Calculated properties

Crystal  Symmetry  System  Theory  Result
SnCdTe2  P3m1  +3% biaxial strain in the (0001) plane  vdW-DF3-opt2  ΔE vs. the undeformed cell 9.787 meV atom⁻¹; average in-plane normal stress (+ tensile, − compressive) 1.419 GPa
rhombohedral graphite (C)  -  +2% strain along the [112̄0] axis, no transverse cell relaxation  rVV10  ΔE vs. the undeformed cell 11.15 meV atom⁻¹; σ_uniaxial (tensile > 0) 19.65 GPa